Simulation summary

compound, symmetry, case, theory, result
triclinic C₁₈H₁₂CuS₁₂, P1̄, +1.5% biaxial strain in the (010) plane, PBEsol+D3(BJ), mean density of states in a window of roughly ±0.4 eV centred on EF 0.139 states/eV per atom
Mg2GdLi, I4/mmm, -, HSE, mean density of states in a window of roughly ±0.4 eV centred on EF 0.563 states/eV per atom; Hill shear modulus 12.04 GPa; isotropic Young's modulus in the Voigt–Reuss–Hill (VRH) scheme 31.97 GPa; Γ-point frequency of the computational cell's topmost phonon branch 268.9 cm-1; largest atomic spin magnetic moment 7.583 μ_B; Poisson's ratio from the Hill-averaged bulk and shear moduli 0.327